At the HSE06 hybrid DFT level, YNi2ScO6 (No. 146) shows a mean atomic volume of 11 Å3/atom.
At the r2SCAN+rVV10 level, NaGe2H2(OH) (P-3m1) shows a conduction-band effective mass of 0.10 mₑ.
At the r2SCAN+rVV10 level, Na2LiAg3Bi2 (No. 191) shows a ρ_calc of 5.02 g/cm³, an E_compound − E_competing phases of 275 meV/atom, a cohesion energy of 2.33 eV per atom and a total DOS at the Fermi energy of 0.15 per eV per atom.
According to r2SCAN meta-GGA, Pb2Sm2O7 (Fd-3m) has a formation energy per atom of -2.3 eV per atom.
According to r2SCAN+rVV10, K3Be4(P3O10)(PO4)2 (No. 18) has a low-frequency dielectric constant of 6.
According to r2SCAN meta-GGA, CaBeAsF (No. 166) has a ρ_calc of 3.69 g/cm³, an E_compound − E_competing phases of 39 meV/atom and a cohesion energy of 4.45 eV per atom.
According to r2SCAN meta-GGA, Sr2Hg (No. 62) has a ρ_calc of 5.43 g/cm³, an E_compound − E_competing phases of 18 meV/atom, a cohesion energy of 1.75 eV per atom and a total DOS at the Fermi energy of 0.97 per eV per atom.
At the DD-r2SCANH with spin-orbit coupling level, Li2SnTeO6 (No. 34) shows a DD-r²SCANH E_g(min. direct) − E_g(fundamental) of 0.00 eV.
According to r2SCAN meta-GGA, Ga2SiO5 (No. 2) has a formation energy per atom of -2.4 eV per atom.
According to r2SCAN meta-GGA, Ca2NiRhH6 (Fm-3m) has a phonon-limited resistivity at 300 K along the most conductive direction (r2SCAN) of 3.18 μΩ·cm, a maximum-to-minimum directional resistivity ratio from the r²SCAN functional of 1, an electrical resistivity due to phonon scattering at 77 K, calculated with Ziman's formula and the r2SCAN functional of 0.23 μΩ·cm, a temperature coefficient of resistivity (TCR) due to electron-phonon scattering at 300 K of 0.716 % per K, a r2SCAN Drude scattering time τ at 300 K of 58.2 fs and a Drude plasma frequency calculated with r2SCAN of 5.14 eV.
According to r2SCAN meta-GGA, Li2SiSeS4 (No. 62) has a ρ_calc of 2.27 g/cm³ and a cohesion energy of 3.57 eV per atom.
According to DFT (PBE), ThPdAg (I4/mmm) has a formation energy per atom of -0.5 eV per atom.